Crystal, System, Theory, Remark, O 1s core-level binding energy shift relative to the O average in the defect-free film [eV]
amorphous InGaZnO4, "O atom (of a hydroxyl; neighbours Zn at 1.93 Å (which has 4 O), In at 2.13 Å (6 O), Zn at 2.17 Å (5 O); H at 0.979 Å; 0.98 Å from the defect) at interstitial H (charge +1; as a hydroxyl; nearest metals Zn at 2.2 Å, Zn at 2.4 Å, In at 2.5 Å, Ga at 2.7 Å and Ga at 2.8 Å)", HSE06 ΔSCF on r2SCAN geometries, "a learned potential made the glass; without the cell's charged background, about 0.2 eV higher per unit of positive charge", 1.58